Li2AmBr6 (space group P-31m) was studied in HSE06 hybrid DFT, where its theoretical minimum direct band gap equals 1.22 eV.